Computed values

Ba3Cr2O8 (barium chromate(V)) in No. 166 by HSE06+D3 (remark: in its own antiferromagnetic order) → net moment 0.00 μB/atom